Crystal, Space group, System, Method, Remark, Result
Al₃GaN₄, Pm3̄m, -, DFT (PBEsol), -, highest Γ-point phonon frequency of the simulation cell 675.8 1/cm; ΔE_mix vs. Fm3̄m AlN and Fm3̄m GaN 27.97 meV/atom
MgCuF₄, P2₁/c, -, HSE06 hybrid DFT, doubtful, electron band mass 7.69 m_0
SO₂, P1, at 0.5 gigapascals, PET-MAD-S 1.6+D3(BJ) (machine-learned potential), -, lowest zone-centre optic mode frequency (negative when imaginary) 65.34 1/cm
AlAg, Pmmn, -, r2SCAN meta-GGA, -, electron-phonon interaction constant lambda 0.260; electronic mean free path ℓ at 300 K 21.93 nm